DFT results

GdTeSe2O (P4/nmm, no. 129), under +2.4% shear between [100] and [001] by PBEsol → mean nearest-neighbor separation 2.516 Å, shortest center-to-vertex distance in the O coordination polyhedron 2.294 Å, longest O bond length in the first coordination shell 2.298 Å
baddeleyite-type TiO2 (P21/c, no. 14), under +3% shear between [100] and [010] by r²SCAN → mean nearest-neighbor separation 1.905 Å, shortest center-to-vertex distance in the O coordination polyhedron 1.850 Å, longest O bond length in the first coordination shell 2.251 Å
NaLi2V3O6 (Cm), on the lattice of NaLi2Nb3O6 by r²SCAN → mean nearest-neighbor separation 2.084 Å, avg. NN distance at the V site (6 neighbors) 2.072 Å
CaLaAgGa (F-43m, no. 216), lattice parameters set to CaLaCuGa values by r²SCAN → mean nearest-neighbor separation 3.171 Å, avg. NN distance at the Ag site (8 neighbors) 3.171 Å
YGaO2S (P4mm, no. 99), lattice parameters set to YAlO2S values by r²SCAN → mean nearest-neighbor separation 2.058 Å, avg. NN distance at the Ga site (4 neighbors) 1.944 Å
Al5P3AsSb (R3m, no. 160), lattice parameters set to Ga5P3AsSb values by r²SCAN → mean nearest-neighbor separation 2.403 Å, avg. NN distance at the Al site (4 neighbors) 2.442 Å
MnSe (Pmc21), on the lattice of MnS by PBEsol (remark: doubtful: a control may not isolate what it is meant to, or may not be quite as described) → mean nearest-neighbor separation 2.361 Å
HfZrO4 (P21/m, no. 11), lattice parameters set to HfTiO4 values by PBEsol → mean nearest-neighbor separation 1.964 Å, avg. NN distance at the Zr site (5 neighbors) 2.021 Å
Ca3Ga3Ge2SbO14 (P321), on the lattice of Sr3Ga3Ge2SbO14 by HSE06 → mean nearest-neighbor separation 1.898 Å, avg. NN distance at the Ca site (8 neighbors) 2.664 Å
TaPd2Pt (P4/mmm, no. 123), lattice parameters set to VPd2Pt values by r²SCAN → mean nearest-neighbor separation 2.729 Å, avg. NN distance at the Ta site (12 neighbors) 2.745 Å
Sr2SnO4 (P21/m, no. 11), lattice parameters set to Sr2GeO4 values by r²SCAN → mean nearest-neighbor separation 2.056 Å, avg. NN distance at the Sn site (4 neighbors) 1.935 Å
Pb3CdS2Se2 (R3m, no. 160), under +2.4% shear between [11-20] and [1-100] by HSE06 → mean nearest-neighbor separation 2.900 Å, shortest center-to-vertex distance in the Pb coordination polyhedron 2.932 Å, longest Pb bond length in the first coordination shell 3.067 Å
Al6P3SbAs2 (Cm), on the lattice of Ga6P3SbAs2 by r²SCAN → mean nearest-neighbor separation 2.405 Å, avg. NN distance at the Al site (4 neighbors) 2.443 Å
V3Se2 (I4/mmm, no. 139), lattice parameters set to V3Te2 values by rVV10 → mean nearest-neighbor separation 2.621 Å, avg. NN distance at the Se site (5 neighbors) 2.634 Å
Mg4ZnCd3Hg4 (P-43m, no. 215), lattice parameters set to Mg4ZnCd3In4 values by r²SCAN → mean nearest-neighbor separation 2.780 Å, avg. NN distance at the Hg site (10 neighbors) 3.131 Å
Cr2Mn (Cmcm, no. 63), biaxially strained by +1.6% in the (010) plane, cell otherwise fixed by r²SCAN → mean nearest-neighbor separation 2.410 Å, shortest center-to-vertex distance in the Mn coordination polyhedron 2.434 Å, longest Mn bond length in the first coordination shell 2.853 Å
BaSr5Si2O10 (Fmm2, no. 42), biaxially strained by -3.6% in the (001) plane, cell otherwise fixed by r²SCAN → mean nearest-neighbor separation 1.999 Å, shortest center-to-vertex distance in the Si coordination polyhedron 1.614 Å, longest Si bond length in the first coordination shell 1.627 Å
BaLa2Se3 (P-3m1, no. 164), under +3.6% shear between [11-20] and [0001] by r²SCAN → mean nearest-neighbor separation 3.059 Å, shortest center-to-vertex distance in the La coordination polyhedron 3.014 Å, longest La bond length in the first coordination shell 3.142 Å
TiZrTaSe6 (P3m1, no. 156), biaxially strained by +1.5% in the (0001) plane, cell otherwise fixed by r2SCAN+rVV10 → mean nearest-neighbor separation 2.624 Å, shortest center-to-vertex distance in the Se coordination polyhedron 2.576 Å, longest Se bond length in the first coordination shell 2.670 Å
IrTeBr (P3m1, no. 156), lattice parameters set to IrTeCl values by r2SCAN+D3(BJ) → mean nearest-neighbor separation 2.591 Å, avg. NN distance at the Br site (3 neighbors) 2.661 Å
YCuP (P-62m, no. 189), lattice parameters set to YRuP values by r²SCAN → mean nearest-neighbor separation 2.618 Å, avg. NN distance at the Cu site (12 neighbors) 2.853 Å
CsLiCu2Br4 (I222, no. 23), +1% strain along the [100] axis, no transverse cell relaxation by r²SCAN → mean nearest-neighbor separation 2.482 Å, shortest center-to-vertex distance in the Li coordination polyhedron 2.561 Å, longest Li bond length in the first coordination shell 2.561 Å
SnCdS2 (C2), on the lattice of SnHgS2 by PBEsol → mean nearest-neighbor separation 2.577 Å, avg. NN distance at the Cd site (4 neighbors) 2.567 Å
Hg6Se5Te (P3m1, no. 156), lattice parameters set to Cd6Se5Te values by r²SCAN → mean nearest-neighbor separation 2.673 Å, avg. NN distance at the Hg site (4 neighbors) 2.689 Å
HfPdGe (Pnma, no. 62), lattice parameters set to HfPdSi values by r²SCAN → mean nearest-neighbor separation 2.556 Å, avg. NN distance at the Ge site (9 neighbors) 2.651 Å
Rh3Ga2Al (P4/mmm), on the lattice of Co3Ga2Al by PBEsol → mean nearest-neighbor separation 2.452 Å, avg. NN distance at the Rh site (8 neighbors) 2.454 Å
Y2GeO5 (Cmc21, no. 36), lattice parameters set to Bi2GeO5 values by r²SCAN → mean nearest-neighbor separation 1.971 Å, avg. NN distance at the Y site (6 neighbors) 2.314 Å
Hg2SnGeP4 (I-4, no. 82), lattice parameters set to Hg2SnGeAs4 values by r²SCAN → mean nearest-neighbor separation 2.516 Å, avg. NN distance at the P site (4 neighbors) 2.600 Å
CaZrP2O8 (C2/m, no. 12), lattice parameters set to SrZrP2O8 values by r²SCAN → mean nearest-neighbor separation 1.653 Å, avg. NN distance at the Ca site (6 neighbors) 2.546 Å
RuCo2NiSi8 (P4/mmm, no. 123), biaxially strained by +3% in the (001) plane, cell otherwise fixed by r²SCAN → mean nearest-neighbor separation 2.366 Å, shortest center-to-vertex distance in the Ni coordination polyhedron 2.405 Å, longest Ni bond length in the first coordination shell 2.405 Å
hexagonal Ga2S3 (P61, no. 169), biaxially strained by +1% in the (0001) plane by r²SCAN (remark: doubtful: two programs disagree under PBEsol) → mean nearest-neighbor separation 2.250 Å, shortest center-to-vertex distance in the Ga coordination polyhedron 2.206 Å
BiSbOS2 (Ima2, no. 46), lattice parameters set to YBiOS2 values by PBEsol → mean nearest-neighbor separation 2.414 Å, avg. NN distance at the Sb site (2 neighbors) 2.218 Å